[r²SCAN on HSE06 geometries] α-GaN, iron substitutional on gallium adjacent to a missing gallium atom (Fe_Ga–v_Ga), charge -2, spin 3, about C1 symmetry, nucleus: Ga with 4 N at 1.93 to 1.95 Å, 3.21 Å from the atom with the most spin: quadrupole coupling eQVzz/h of ⁶⁹Ga = -3.84 MHz, net spin on the atom (in its Voronoi cell) = 0.009 electrons
[DD-PBE0 on HSE06 geometries] beta-Ga2O3 (C2/m), carbon substitutional on oxygen adjacent to a missing oxygen atom (C_O–v_O), charge +1, spin 1/2, on the O site with 3 Ga at a mean 1.91 Å and the O site with 4 Ga at a mean 2.01 Å, about Cs symmetry, nucleus: Ga with 4 O at 1.82 to 1.86 Å, 4.47 Å from the atom with the most spin, mean of 2 alike (remark: this charge is never the stable one): quadrupole coupling eQVzz/h of ⁶⁹Ga = 16.4 MHz, net spin on the atom (in its Voronoi cell) = 0.003 electrons